rhombohedral B13C2, r2SCAN structure
functional: DFT-r2SCAN
areal ballistic conductance for transport normal to the (0001) plane: 0.502 ×10¹⁵ S/m²
areal ballistic conductance for transport normal to the (10-10) plane: 0.350 ×10¹⁵ S/m²
areal ballistic conductance for transport normal to the (11-20) plane: 0.347 ×10¹⁵ S/m²
areal ballistic conductance for transport normal to the (10-11) plane: 0.366 ×10¹⁵ S/m²

LiAl (Fd-3m), Al on Li's site
functional: DFT-r2SCAN
Ω_rel (supercell size: 108 sites): 4.2 Å3
Bader charge of the Al antisite atom: -0.29 e

Zr2PbC (P63/mmc), r2SCAN structure
functional: PBEsol + Boltzmann transport with a constant relaxation time
remark: the same calculation in r2SCAN missed its lab check on Hall coefficients for a constant mean free path; so anisotropic that a polycrystal's value can lie far from the mean
ordinary Hall coefficient for B ∥ a and ωcτ ≪ 1 at 295 K (RH < 0 for electrons): -6.02 ×10⁻¹⁰ m³/C
low-field ordinary RH (295 K, H ∥ c): -2.00 ×10⁻¹⁰ m³/C
direction-averaged initial slope dρ_H/dB of the ordinary Hall resistivity at 295 K (negative if electron-like): -4.68 ×10⁻¹⁰ m³/C

hydroxylated monoclinic HfO2(-111) surface (2.3 terminal OH/nm², 2.3 bridging OH/nm²), surface O atom (bonded to 2 Hf, and to Hf of the adsorbate; 0.7 Å below the adsorbate-free surface's top heavy atom) beside the adsorbed product of the step O-H* + O-Hf(NEt2)3* → (O)2Hf(NEt2)2* + HNEt2 (earlier: Hf(NEt2)4 binds at O-H and loses NEt2 as HNEt2), coverage 0.76 per nm²
functional: HSE06 ΔSCF on r2SCAN+rVV10 geometries
remark: its lab check passed, but had no case like this; the product may have lower forms
O 1s core-electron binding energy (CEBE) from the adsorbate-free substrate's vacuum level on a scale anchored to one measured line: 534.78 eV
O 1s core-level shift with respect to the substrate line: -0.41 eV

the reaction SiFN(CH3)2* → SiN(CH3)2* + F* on Si-terminated hexagonal MoSi2(10-11)
functional: r2SCAN+rVV10//rev-vdW-DF2
remark: not checked against measurements
ΔE_rxn (species adsorbed separately): 0.15 eV

an adlayer of Cp on Ru(0001), 1.59 nm² cell
functional: r2SCAN+rVV10//rev-vdW-DF2
remark: not checked against measurements; lies above a mixture of thinner and denser layers in rev-vdW-DF2
mean formation energy per adsorbate at 3.8 per nm², against CH4(g) and H2(g): 5.00 eV

Gd-doped, O-deficient tetragonal ZrO2 (P42/nmc) with Gd on 6.25% of cation sites and compensating vacancies on 1.56% of O sites, clamped to the polar phase's (111) plane at +3% biaxial strain, in its own lowest orientation, one quasi-random Zr30Gd2O63 cell
functional: DFT (LDA)
remark: the same calculation in r2SCAN+rVV10 missed its lab check; the tetragonal cell is distorted, and is tetragonal only on average
mean strain-clamped static permittivity, electronic plus ionic: 41.4
static permittivity normal to the film at fixed strain, with its fourfold axis at about 55° to the film's normal: 24.7
minimum principal value of the static relative permittivity tensor at fixed strain: 21.9
intermediate principal value of the clamped static dielectric tensor: 36.6
greatest principal value of the static relative permittivity tensor at zero strain change: 65.7

gas-phase electron-impact dissociative ionization AlCl(OH)2 + e⁻ → Cl⁺ + Al(OH)2 + 2e⁻
functional: CCSD(T)//ωB97X-D3(BJ)
remark: not checked against measurements
thermodynamic threshold (T = 0 K): 18.01 eV

OH-terminated amorphous SiO2 (4.1 OH nm⁻²), reaction MoOF4 → MoOF3* + F* at a full inhibitor layer of (dimethylamino)trimethylsilane (bound by SiMe3(NMe2) + H* → SiC3H9* + C2H7N; 2.8 per nm²), 1.45 nm² cell, gas at 10 Pa
functional: transition-state theory on ωB97M-V//r2SCAN+rVV10
remark: not checked against measurements; an unconfirmed saddle; one patch of a glass that a learned potential made; the slab has a lower form; with estimated vibrations
log10 of the rate constant from the adsorbed state in s⁻¹ at 400 °C: 3.4

SiO2 on Si0.75Ge0.25(001) strained to Si, Si dangling bond (backed by two Si and one Ge, a centre of the Pb family) near the interface, 0.9 Å into the Si0.75Ge0.25 from interface 1, total charge 0, reaction: Si• + H2 → Si-H + H
functional: RPBE
remark: one path at one site in one model; the released atom ends up bonded, not free; the same calculation in HSE06 missed its lab check
ΔEIS vs. DB⁰ + H2(g): 0.32 eV
transition-state energy, ETS, with the bare neutral dangling bond and H2 in the gas phase as the energy zero: 1.60 eV
reaction energy from isolated reactants to isolated products: 1.33 eV

H atom transfer from adsorbed CF2CCHC(CF2)OH to the Al-terminated θ-CuAl2(001) surface, leaving CF2CCHC(CF2)O*
functional: rev-vdW-DF2
remark: not checked against measurements
ΔE_rxn (species adsorbed separately): -0.78 eV

otherwise H-covered Ge(110), cell's unreacted Ge-H bonds (9, held in place) around the step SiH3CH3(g) → SiH2CH3* + H* (at two bonded surface atoms (bare Ge and bare Ge)), 1.4 nm² cell
functional: PBEsol Born charges
remark: not checked against measurements; rough, from few k-points
total IR intensity of their stretching modes before the reaction step (electric field normal to the surface): 135 km/mol

ZnTe (F-43m), Si on Te's site
functional: DD-RSH-CAM
remark: a further charge may be stable
max. stable charge state q: 0.00 e
lowest thermodynamically stable charge state: -2 e

clean W(110) surface, bis(diethylamino)silane adsorbed on a full inhibitor layer of aniline (bound by aniline → C6H6N* + ½ H2; 2.0 per nm²), less one molecule per cell,, 1.48 nm² cell, gas at 10 Pa
functional: transition-state theory on optB88-vdW//r2SCAN+rVV10
remark: not checked against measurements; with estimated vibrations
log₁₀ of the equilibrium fractional surface coverage of the undissociated molecule at 250 °C, reactions excluded: 0.0

a shorted capacitor of wurtzite Al0.67Sc0.33N (0001) between RuO2-ended SrRuO3(001) electrodes, 8 cation planes thick, ordered alloy with zigzag chains of the rarer cation, cubic perovskite SrRuO3 strained to fit the film, single domain, at the interface that the polarization points toward
functional: r2SCAN+rVV10
remark: not checked against measurements; the electrode is strained by up to 6.2%; an electrode reconstructed; an interface reacted
density of atomic contacts across the interface between film-side Sc and electrode-side O: 6.0 per nm²
shortest contact distance between film Sc and electrode O atoms: 2.00 angstrom
average Sc(film)–O(electrode) contact distance: 2.03 angstrom
density of atomic contacts across the interface between film-side Al and electrode-side Ru: 10.9 per nm²
shortest contact distance between film Al and electrode Ru atoms: 2.44 angstrom
average Al(film)–Ru(electrode) contact distance: 2.74 angstrom

fluorinated w-ZnO(10-10) (11.9 F/nm²), ligand transfer F* + Al(CH3)3 → CH3* + AlF(CH3)2, which hands CH3 to a top Zn atom (originally bonded to 4 F and 1 O), 1.34 nm² cell
functional: rev-vdW-DF2//r2SCAN+rVV10
remark: r2SCAN+rVV10 missed its lab check on barriers; a higher saddle may lie on the way; a lower path may exist; the saddle may be that of another motion; the surface is metastable, as it has a lower form
Ea from the adsorbed state: 0.01 eV
ETS relative to the separated reactants: -0.97 eV
activation energy of the reverse reaction, measured from the adsorbed products: 0.88 eV
overall activation energy with desorption included, taken as the largest climb from any state to a later one: 1.26 eV

the reaction SiCl3I* → SiCl3* + I* on Ni/Si-terminated NiSi(111)
functional: RPBE//rev-vdW-DF2
remark: the reactant is unbound in this method, so this means little
intrinsic activation energy of the surface step, from the adsorbed reactant: 0.64 eV

InGaZnO4 (P2/m), N on O's site next to a vacancy of O, Ga and Zn ordered in rows, charge 0, spin 1/2, on the O site with 2 Ga and 2 Zn at a mean 1.99 Å and the O site with 2 Ga and 2 Zn at a mean 2.03 Å, about C1 symmetry
functional: PBEsol on HSE06 geometries
remark: this charge is never the stable one
total net spin on gallium atoms: 0.27 electrons
total net spin on indium atoms: 0.04 electrons
total net spin on nitrogen atoms: 0.06 electrons
total net spin on oxygen atoms: 0.42 electrons
total net spin on zinc atoms: 0.22 electrons

Mo native oxide, modeled as a-MoO3 with 4.1 OH/nm², MoO2Cl2 adsorbed on a full inhibitor layer of (dimethylamino)trimethylsilane (bound by SiMe3(NMe2) + H* → SiC3H9* + C2H7N; 2.7 per nm²), 1.46 nm² cell
functional: ωB97M-V//r2SCAN+rVV10
remark: not checked against measurements; a surface atom is drawn up, over an unknown barrier; one patch of a glass that a learned potential made
molecular adsorption energy (negative if bound): -0.46 eV

gaseous ReH3, name: rhenium trihydride
functional: B2GP-PLYP-D3(BJ)//ωB97X-D3(BJ)
remark: not checked against measurements; the ion may have a lower form
vertical electron detachment energy of the anion: 1.41 eV

Fe (Im-3m), carbon interstitial migration, ferromagnetic
functional: RPBE + harmonic transition-state theory
remark: this method missed its lab check on diffusivities
log10 of the diffusion coefficient in m²/s at 100 °C: -18.8
log10 of the diffusion coefficient in m²/s at 400 °C: -13.4
log10 of the diffusion coefficient in m²/s at 800 °C: -10.9
diffusion Ea (local Arrhenius slope, 400 °C): 0.89 eV
log₁₀ of the diffusivity prefactor in m²/s at 400 °C: -6.8

dissociative electron ionisation of an isolated MnI(CO)2 molecule into Mn(CO)2⁺, atomic iodine and 2 outgoing electrons
functional: B2GP-PLYP-D3(BJ)//ωB97X-D3(BJ)
remark: not checked against measurements; spin-contaminated
thermodynamic threshold (T = 0 K): 9.22 eV

Al3Sc (Pm-3m), substitutional Zr on the Al site at a superlattice intrinsic stacking fault on the (111) plane, with a shift of 1/3[-1-12]
functional: PBEsol on r2SCAN geometries
remark: not checked against measurements
segregation energy at the site closest to the fault plane (negative = bound): -0.143 eV
segregation energy at the lowest-energy site near the fault (negative = bound): -0.211 eV

the gas-phase reaction SiCl3(CH2CH2CH3) + SiH(NH2)3 → SiHCl2(CH2CH2CH3) + SiCl(NH2)3, second reactant: a molecular model of a hydride on nitride; surface modeled: silicon nitride
functional: CCSD(T)//ωB97X-D3(BJ)
remark: not checked against measurements
ΔH of reaction at 298 K: -17.5 kJ mol⁻¹

the reaction chain-C6* → CCCCC* + C* on Si-terminated C54-TiSi2(111), chain-C6: a chain of bare carbon atoms
functional: harmonic transition-state theory on optB88-vdW//rev-vdW-DF2
remark: the same calculation in rev-vdW-DF2 missed its lab check on barriers; the surface itself rearranges
log10 of the forward rate constant in s⁻¹ at 200 °C: 1.2
log10 of the forward rate constant in s⁻¹ at 300 °C: 3.4
log10 of the forward rate constant in s⁻¹ at 400 °C: 5.0
log₁₀(k_−1/s⁻¹), reverse step, per site with θ = 1 for each reacting adsorbate, T = 300 °C: 0.3

RuAl (Pm-3m), P bound to the Ru vacancy, P next to 7 Ru and 4 Al, one Al atom moved from its own site to a site of Ru
functional: DFT-r2SCAN
partial charge on phosphorus from Bader analysis: -0.31 e
V_Bader(P): 12.6 Å3

KPb2 (P63/mmc), r2SCAN structure
functional: HSE06 + Boltzmann transport with a constant mean free path
remark: the same calculation in r2SCAN missed its lab check
single-band carrier concentration at 295 K from the absolute value of the mean RH: 4.16 ×10²² cm⁻³
Hall mobility per nm of mean free path at 295 K: 0.675 cm² V⁻¹ s⁻¹

gas-phase dissociative electron attachment e⁻ + ZnH(OMe) → Zn(OMe)⁻ + H
functional: PBE0-D3(BJ)//ωB97X-D3(BJ)
remark: not checked against measurements
thermodynamic threshold (T = 0 K): 1.69 eV

4H-SiC, hydrogen at an interstitial site (H_i), 4H polytype, charge +1, no free-carrier scattering, 1e20 defects/cm³, averaged over directions
functional: PBEsol (partly with r2SCAN force constants) + T-matrix and Boltzmann transport
remark: the same calculation in r2SCAN missed its lab check on dopants that give free carriers; the defect's scattering is probably a little low; rough, as an atom is too loosely held to be harmonic; rough, as it relaxed to another structure than r2SCAN's; that move may be an artifact of one k-point; rough, as its distortion may be an artifact of one k-point
κL (300 K, massless defect, IFC perturbation only): 305 W/(m·K)

cluster of 5 Ni atoms on TiN(111) where the next N layer is replaced in full by NH, lowest heaped or upright form
functional: r2SCAN+rVV10
remark: an idealized termination
minimum intra-cluster Ni-Ni bond length: 2.20 angstrom
shortest interatomic distance to N in the surface: 1.89 angstrom
net Bader charge of the cluster: 1.43 e
ms of the cluster (Hirshfeld, net): 3.7 Bohr magnetons
adhesion energy relative to the free cluster frozen in its supported geometry (positive = bound): 7.41 eV

reaction ring-C6* → chain-C6* on Al-terminated γ-TiAl(110), chain-C6: a chain of bare carbon atoms, ring-C6: a ring of bare carbon atoms
functional: rev-vdW-DF2
remark: the surface itself rearranges
stretched C–C distance of the dissociating bond in the transition state: 1.98 angstrom
magnitude of the imaginary vibrational wavenumber at the saddle point, slab kept rigid: 411 cm^-1
net charge on the adsorbate at the saddle point (Bader partitioning): -4.34 e
ΔE_ZPE‡ for the forward reaction: -0.05 eV

Al(CH3)3 adsorbed on the bare GaAs(110) surface, coverage 0.74 per nm², intact
functional: ωB97M-V//r2SCAN+rVV10
remark: the same calculation in r2SCAN+rVV10 missed its lab check
adsorption energy referenced to half a gas-phase Al2Me6 dimer: -0.74 eV